Simulation summary

According to DFT-r2SCAN, a Rb2AgTaS4(010) slab (space group No. 70) (10.1 Å thin film) has an electron affinity (EA) of 3.08 eV. At the DFT-PBEsol level, a neutral Se-on-S antisite defect (SeS) (next to 6 Cd) in Cd7SnS2Se6 (space group No. 1) (relative to the pure elements, supercell of 32 atoms) shows an energy of formation of 0.13 eV.